r2SCAN ΔSCF gives the Ti_Al–Y_Al complex in wurtzite AlN (charge +1, atom: Y with 5 N at 2.15 to 2.96 Å, part of the defect) (remark: such values missed their lab check, which had only other elements) an Y 3d XPS chemical shift vs. Y on the Al site (q = 0) of 0.64 eV, an initial-state contribution to the Y 3d core-level shift relative to substitutional Y on the Al site in charge state 0 of 0.68 eV and an Y 3d XPS shift due to final-state effects (referenced to yttrium substituting for aluminum in the 0 charge state) of -0.04 eV. HSE06 ΔSCF on r2SCAN geometries predicts that the Sr_Hf–Y_Hf complex in ordered Hf₀.₅Zr₀.₅O₂ (Pc, #7) (polar orthorhombic phase, Hf and Zr in alternate (001) planes, charge -1, atom: Y with 8 O at 2.11 to 2.61 Å, part of the defect) (remark: such values missed their lab check, which had only other elements) has an Y 3d XPS chemical shift vs. Y on the Hf site (q = -1) of 0.13 eV.